formula  space group  method  result
P1 Sc1 Te1  Pmmn, #59  r2SCAN+rVV10  (ρλ)_max (worst transport axis) 450 ×10⁻¹⁶ Ω m²
Cu1 In1 Pd4  C2/m, #12  r²SCAN  (ρλ)_max (worst transport axis) 12.8 ×10⁻¹⁶ Ω m²
TaNi9Ga2  P4/mmm  r²SCAN  (ρλ)_max (worst transport axis) 36.9 ×10⁻¹⁶ Ω m²; spin polarization of the current 8 %
Ga3 N3 Nb2 V4  C2/c, #15  r²SCAN  (ρλ)_max (worst transport axis) 67.3 ×10⁻¹⁶ Ω m²
Ca1 Sn2 Zn2  C2/m, #12  r²SCAN  (ρλ)_max (worst transport axis) 157 ×10⁻¹⁶ Ω m²
Ge2 Hf1  P6_222, #180  r²SCAN  (ρλ)_max (worst transport axis) 15.9 ×10⁻¹⁶ Ω m²
C1 Ce2 Ge2 Tc2  C2/m, #12  r²SCAN  (ρλ)_max (worst transport axis) 55.4 ×10⁻¹⁶ Ω m²
Rh2 Ta1 V1  P4/mmm, #123  r²SCAN  (ρλ)_max (worst transport axis) 23.7 ×10⁻¹⁶ Ω m²
Ge3 Lu3 Ru2  Cmcm, #63  r²SCAN  (ρλ)_max (worst transport axis) 55.6 ×10⁻¹⁶ Ω m²
In1 Sn2 Sr2  C2/m, #12  r²SCAN  (ρλ)_max (worst transport axis) 95.4 ×10⁻¹⁶ Ω m²
Ag5 Cu1  C2/m, #12  r²SCAN  (ρλ)_max (worst transport axis) 9.21 ×10⁻¹⁶ Ω m²
Al2 Au1 Sr1  Cmcm, #63  r²SCAN  (ρλ)_max (worst transport axis) 22.6 ×10⁻¹⁶ Ω m²